Calculated properties

Al2MnO8W (Cmmm, no. 65), neutral Al_{W} defect, 48-atom host supercell, chemical potentials taken from the elemental phases by r2SCAN+rVV10 → defect formation energy 3.18 eV